First-principles data

Formula & Symmetry & Theory & Result \\
\hline
AgCuZnSnTe$_4$ & I$\bar{4}$ & r2SCAN+rVV10 & rms displacement along one axis at 0 K (Ag) 0.052 Å; rms displacement along one axis at 0 K (Cu) 0.053 Å; rms displacement along one axis at 0 K (Zn) 0.052 Å; rms displacement along one axis at 0 K (Sn) 0.041 Å; rms displacement along one axis at 0 K (Te) 0.041 Å \\
C40 NbGe$_2$ & - & r2SCAN & rms displacement along one axis at 0 K (Nb) 0.032 Å; rms displacement along one axis at 0 K (Ge) 0.038 Å \\
BaB$_2$S$_3$O$_{13}$ & Pnma & r2SCAN & rms displacement along one axis at 0 K (Ba) 0.038 Å; rms displacement along one axis at 0 K (B) 0.054 Å; rms displacement along one axis at 0 K (S) 0.042 Å; rms displacement along one axis at 0 K (O) 0.062 Å \\
rock-salt CrN & - & r2SCAN & rms displacement along one axis at 0 K (Cr) 0.035 Å; rms displacement along one axis at 0 K (N) 0.049 Å \\
Mn$_3$WO$_6$ & R3 & r2SCAN+U & rms displacement along one axis at 0 K (Mn) 0.045 Å; rms displacement along one axis at 0 K (W) 0.028 Å; rms displacement along one axis at 0 K (O) 0.057 Å \\
AgHfO(PO4) & C2/c & r2SCAN & rms displacement along one axis at 0 K (Ag) 0.055 Å; rms displacement along one axis at 0 K (Hf) 0.030 Å; rms displacement along one axis at 0 K (P) 0.040 Å; rms displacement along one axis at 0 K (O) 0.059 Å \\
MgInGaF$_6$ & P312 & r2SCAN & rms displacement along one axis at 0 K (Mg) 0.055 Å; rms displacement along one axis at 0 K (In) 0.057 Å; rms displacement along one axis at 0 K (Ga) 0.043 Å; rms displacement along one axis at 0 K (F) 0.067 Å \\
Mg2CdZn2S5 & I-4m2 & r2SCAN & rms displacement along one axis at 0 K (Mg) 0.059 Å; rms displacement along one axis at 0 K (Cd) 0.046 Å; rms displacement along one axis at 0 K (Zn) 0.048 Å; rms displacement along one axis at 0 K (S) 0.052 Å \\